Simulation summary

VSnS4 (P3m1), +1% biaxial strain in the (0001) plane | PBE+D3(BJ) | net spin moment: 0.17 μB/atom